DFT results

GGA-PBEsol predicts that the band of the symmetric Al-O stretch of OH bonded to Al (mixed with the Al-O stretch of O bonded to Al and Si; bend of OH bonded to Al; one mode per cell) at the reacting site before the step Al-O-H* + Hf(NMe2)4 → Al-O-Hf(NMe2)3* + HNMe2 (earlier: AlMe3 monomer binds at O-H and loses Me as CH4, then H2O replaces the grafted group's Me with OH, releasing CH4 (twice)) on α-cristobalite SiO2(101) with 4.9 single silanols per nm² (1.6 nm² cell) (remark: such values missed their lab check in r2SCAN+rVV10; less sure, as it couples to atoms that were held) has a harm. freq. of 775 1/cm.

r²SCAN gives Co_Rh at the (110) APB in rhodium aluminide [Pm-3m] (with a shift of 1/2[1-11], after sliding sideways from the ideal structure) a magnetic moment of Co at the site nearest the fault plane of 1.08 μB and a μ(Co) far from the fault of 1.12 μB.

rev-vdW-DF2 gives SiH2I2* → SiH2I* + I* on Cl-precovered, Si-terminated NiSi2(111) (7.8 Cl/nm²) (1.15 nm² cell) (remark: this method missed its lab check on clean surfaces' barriers; the barrier may be too high, as the path starts above the reactants' lowest state; the surface itself rearranges; the layer rearranges into a higher form than its reference, and a lower one may exist) an Ea from the adsorbed reactant of 2.74 eV, a transition-state energy relative to the gas-phase reactant of 2.41 eV and a ΔEa,app (covered − clean), with gas-phase reference states of 2.72 eV.

HSE06+D3(BJ) gives an O vacancy in the interfacial region between an amorphous Al2O3 film and the SnO(001) substrate (2.6 Å into the amorphous Al2O3 from interface 2, at a site bonded to 3 Al) (remark: one site in one model) a net spin magnetic moment in charge state +1 of 1 μB, a d_min(Al–Al) across the vacancy, q = +1 of 3.02 Å and a largest Hirshfeld atomic magnetic moment, on Al, in charge state +1 of 0.38 μB.

HSE gives interstitial H near the HfO2/Ge(001) interface (3.8 Å into the amorphous HfO2 from interface 1, the upper (001) face of Ge against HfO2, bonded to 1 O at charge +1, bonded to 3 Hf at charge -1) (remark: one site in one model; its rebonding leaves an atom further out short of a bond) a net spin magnetic moment in charge state -1 of 0.00 μB, a distance from the H atom to its nearest bonded neighbor, Hf, in the -1 charge state of 2.129 Å and a Q(H) from IAO analysis, charge state -1 of -0.32 e.

GGA-PBEsol gives a 3-atom Mn cluster on monolayer WS2 (lowest form found, unreacted with the surface) (remark: the same calculation in r2SCAN+rVV10 missed its lab check; its magnetic state differs between methods) an island binding energy per atom with respect to well-separated adatoms (> 0 if bound) of 0.79 eV.

harmonic transition-state theory on optB88-vdW//rev-vdW-DF2 gives CH3CH2I* → C2H5* + I* on ethylbenzene-precovered Ru(0001) (1.3 molecules/nm²) (1.59 nm² cell, PhEt: ethylbenzene) (remark: the same calculation in rev-vdW-DF2 missed its lab check on clean surfaces' barriers; any barrier to entering the layer is left out) a log10 of the reactive sticking probability at 300 °C, assuming no blocking by the layer of 0.0.

PBE0-D3(BJ) on r2SCAN+rVV10 geometries predicts that the reaction W-O + HF → W-F + H-O of one molecule with one W-O bond in amorphous WO3 (at one 1.94 Å bond picked as typical, with the attacked W bonded to 6 O, and the leaving O to 2 W at an angle of 121° to the bond) (remark: not checked against measurements; a learned potential made the glass; its cells are open ones, with large voids; the search is unsure in glasses with a metal) has an energy of the molecular precursor state relative to the gas-phase molecule plus the empty glass of -0.29 eV.

r²SCAN predicts that an O vacancy holding one H (charge -1; with two electrons trapped on metals) in amorphous In-Ga-Zn oxide (In:Ga:Zn = 2:1:2) (remark: not checked against measurements; a learned potential made the glass; without the cell's charged background, about 0.2 eV higher per unit of positive charge; with the core hole its sign may differ; most sites may ionize in a larger cell; some sites aren't minima in HSE06; some sites include a lasting rearrangement of the glass; most sites are probably less stable than at charge +1) has an initial-state O 1s core-electron binding energy shift (ΔCEBE) from the same atoms in the defect-free host, averaged over O within 4 Å of the defect, mean of 25 sites sampled of -0.04 eV, a minimum over 25 defect sites of the mean initial-state O 1s core-level binding-energy shift of O atoms within 4 Å of the defect, relative to the same atoms without the defect of -0.23 eV and a defect-induced change in the average initial-state 1s binding energy of the same oxygen atoms within 4 Å of the defect (maximum across 25 sites) of 0.18 eV.

r²SCAN gives an O atom (bonded to 3 In; 3.82 Å from the defect) at an O vacancy (charge 0; the missing O was bonded to 1 In and 2 Ga; nearest metals In at 1.6 Å, Ga at 1.7 Å, Ga at 2.2 Å, Zn at 3.4 Å and Zn at 3.5 Å) in amorphous In-Ga-Zn oxide (In:Ga:Zn = 2:1:1) (remark: not checked against measurements; a learned potential made the glass; with the core hole its sign may differ) a ΔEB(O 1s, initial state) with respect to the pristine-film O average of -0.08 eV and a change in the atom's initial-state O 1s binding energy on introducing the defect of 0.00 eV.

r²SCAN predicts that a free-standing wire, 1.91 nm across and running along [2-1-10], of molybdenum monophosphide [P-6m2] (64 atoms per repeat, as Mo32P32) (remark: this method missed its lab check on elements' work functions; magnetic here, unlike the bulk, perhaps spuriously) has a WF of 4.50 eV.

r2SCAN on r2SCAN+rVV10 geometries gives intact adsorbed Si(OMe)4 on pristine Cu(111) (coverage 1.14 per nm²) a work function after adsorption of 3.91 eV.